Computed values

[r²SCAN] Cs₂Ba₂SnTe (Pmc2₁, no. 26), spin-unpolarized: ρ = 4.34 g/cm3, energy of cohesion = 2.75 eV per atom
[r²SCAN] YbRu₂As₂ (I4/mmm, no. 139): minimum plasma energy ħω_p over all directions = 3.10 eV, free-carrier plasma frequency along the direction where it is highest = 3.99 eV, root mean square Fermi velocity = 4.26 10⁵ m/s, resistivity–MFP product = 18.2 10⁻¹⁶ Ω m², resistivity × electron MFP, best axis = 13.2 10⁻¹⁶ Ω m², resistivity–mean free path product along the least favorable axis = 22.5 10⁻¹⁶ Ω m²